clean (0001) facet of Ru, reaction [C4H9S]* + Ru(dmpd)2 → dmpd* + [C4H9S]Ru(dmpd) (Ru(dmpd)2 = bis(2,4-dimethylpentadienyl)ruthenium) at a full inhibitor layer of butanethiol (bound by BuSH → C4H9S* + ½ H2; 5.7 per nm²), in-plane cell area 1.57 nm² by r2SCAN+rVV10 (remark: not checked against measurements; a surface atom is drawn up, over an unknown barrier; an inhibitor lifts off the surface, over an unknown barrier; from a constrained structure, not a true saddle) → ΔE‡ relative to the separated reactants 7.24 eV, barrier height measured from the adsorbed state 7.79 eV
aqueous cleavage of the Sn-O bond of Sn(OH)3-OGa(OH)2(H2O) (a cluster model of an oxide of In, Ga, Zn or Sn, such as IGZO or ITO) by OH⁻, 3 extra explicit H2O, [etchant] = 1 M, hydrolysis pathway by ωB97M-V/SMD//B3LYP-D4 (remark: this method missed its lab check; the metal has fewer neighbors than in many solids, so may react far more easily than its film; the metal may hold too few waters; ωB97M-V's barriers on metals are below measured ones; forms with a further bridge, which can be much lower, were left out) → Gibbs free energy barrier at 25 °C (largest rise from the reactants or any preceding minimum) 46.0 kJ mol⁻¹, base-10 logarithm of the per-bond Eyring rate in s⁻¹ at 25 °C and an etchant concentration of 1 mol L⁻¹ 4.7
gas-phase dissociation ZnEt(NHtBu) → ZnEt + NHtBu by ωB97M-V//ωB97X-D3(BJ) (remark: not checked against measurements) → BDE at 0 K 3.33 eV
the gas-phase reaction MnCp(CO)2(OH2) → MnCp(CO)(OH2) + CO by PBE0-D3(BJ) → Mn-C internuclear distance to the outgoing ligand in the undissociated reactant 1.765 Å, total Wiberg-Mayer bond index to the leaving ligand 1.13, relaxed force constant of the dissociating bond 335 N/m, q_Bader(leaving ligand) in the reactant -0.34 e, De to unrelaxed fragments 255 kJ mol⁻¹
diamond cubic Si (space group Fd-3m), interstitial Nb, charge 0, spin 1/2, about C3v symmetry, nucleus: Si with 4 Si at 2.31 to 2.35 Å, 4.84 Å from the atom with the most spin by DFT-HSE06 (remark: sensitive to the k-mesh; the isotropic part lacks core polarization) → A_iso(²⁹Si) -53.0 MHz, A_dip(²⁹Si) (A∥ = A_iso + 2A_dip) -4.72 MHz
P(OMe)3 adsorbed on bare Cu(111), coverage 1.14 × 10¹⁴ cm⁻², molecular state by rev-vdW-DF2 (remark: the same calculation in r2SCAN+rVV10 missed its lab check) → E_slab+ads − E_slab − E_ads,free -1.34 eV
(100) ScF3 at the fivefold site, reaction Sc(OCH3)* + F* + CH3OH(g) → Sc(OCH3)2* + HF(g) at a top Sc atom (originally bonded to 5 F), 1.62 nm² slab cell by ωB97M-V//r2SCAN+rVV10 (remark: not checked against measurements) → ΔE_rxn for the ligand-uptake step 0.56 eV
bare TaC(100) surface, etch step HCl(g) → Cl (on 1 Ta) + H (on 1 C) (HCl breaking its H-Cl bond), 1.29 nm² slab cell by r2SCAN+rVV10 (remark: not checked against measurements) → reaction energy relative to the separated reactants -1.42 eV
bare Cu(111) surface versus a methylated amorphous SiO2 surface used to model SiOCH, with 2.8 Si-CH3 and 1.4 OH per nm², initial uptake of Si2Cl6 after the inhibitor (dimethylamino)trimethylsilane (100 Pa; a full layer wherever it stays), precursor pressure of 10 Pa by transition-state theory on r2SCAN+rVV10 (no better than guessing on published processes) (remark: this method missed its lab check on sticking probabilities; first steps on ideal surfaces, not a film's selectivity; one patch of a glass that a learned potential made; the slab may have a lower form; this approach missed its lab check on selectivity; uptake on Cu(111) may be too low; uptake on SiOCH may be too low) → log10 of the relative uptake rate on Cu(111) versus SiOCH at 250 °C 9.6, log10 of the relative uptake rate on Cu(111) versus SiOCH at 400 °C 7.8, log10 of the relative uptake rate on Cu(111) versus SiOCH at 550 °C 6.4
ligand dissociation step Al[MeC(NiPr)2]I2* → AlI2* + MeC(NiPr)2* on the Al/Co-terminated (110) facet of CoAl, iPr-amd: N,N'-diisopropylacetamidinate by optB88-vdW//rev-vdW-DF2 (remark: the same calculation in rev-vdW-DF2 missed its lab check; an adsorbate has partly split; only an estimate, as no saddle converged; further bonds break past the saddle) → activation barrier relative to the adsorbed reactant 3.54 eV
AlN glass, one Ne atom, bottleneck of one cell, ring = 5 Al + 5 N, d(bottleneck center–nearest atom) = 1.32 Å in the unperturbed host, guest–host d_min = 2.22 Å for Ne···N by transition-state theory on r2SCAN+rVV10 (remark: not checked against measurements; a learned potential made the glass; bonds of the glass change; uncertain by an order of magnitude or more; a real film may be far more permeable) → log10 permeability coefficient (mol m⁻¹ s⁻¹ Pa⁻¹) for that cell at 25 °C, dilute gas -77.1, log10 permeability coefficient (mol m⁻¹ s⁻¹ Pa⁻¹) for that cell at 200 °C, dilute gas -53.8, log10 permeability coefficient (mol m⁻¹ s⁻¹ Pa⁻¹) for that cell at 400 °C, dilute gas -42.0
N on O's site in amorphous In-Ga oxide (In:Ga = 1:5), at an O site originally bonded to Ga at 1.89 Å, Ga at 1.93 Å, Ga at 2.06 Å, Ga at 2.28 Å by HSE06 (relaxed in HSE06) (remark: a learned potential made the glass; not checked against measurements, and a related check on crystals missed; one site in one model) → (0/1−) CTL below the CBM 1.42 eV, acceptor ionization energy (0/1−) 1.75 eV
the reaction C2H4* → CH2CH* + H* on W(110) by rev-vdW-DF2 (remark: not checked against measurements) → reaction energy with each species adsorbed separately -0.65 eV
Ge-Si bond oxidation by CH3CO3H(aq) (SiGe under native oxide, cluster model Ge(OSiH3)2(SiH3)-SiH3), multistep oxidation in 1 M etchant with 3 extra explicit solvent waters by B3LYP-D4/C-PCM (remark: this method missed its lab check; ωB97M-V's barriers for Ge and SiGe are far above those from measured etch rates) → Gibbs free energy rise ΔG (25 °C, between the two barrier-defining points of ωB97M-V) 72.5 kJ mol⁻¹
H2O + GeH(GeH3)3 → H2 + Ge(OH)(GeH3)3 (in water), un-ionized molecules at 1 M in pure water, without explicit solvation by ωB97M-V/SMD//B3LYP-D4 (remark: checked against only a few measurements) → ΔG_rxn at 25 °C 9.2 kJ mol⁻¹, reaction energy (electronic, no ZPE or thermal corrections) 23.7 kJ mol⁻¹
the reaction Ni(acac)2* → Ni(CH3C(O)CC(CH3)O)(acac)* + H* on Al/Ni-terminated NiAl(110) precovered with 12.2 Al per nm², 1.64 nm² cell, acac: acetylacetonate by harmonic transition-state theory on r2SCAN+rVV10//rev-vdW-DF2 (remark: the same calculation in rev-vdW-DF2 missed its lab check on clean surfaces' barriers; an adsorbed state may be short-lived; may be too fast, as any rise to the separated fragments isn't counted) → 200 °C forward rate constant, log10(k/s⁻¹) -0.1, 300 °C forward rate constant, log10(k/s⁻¹) 2.2, 400 °C forward rate constant, log10(k/s⁻¹) 3.9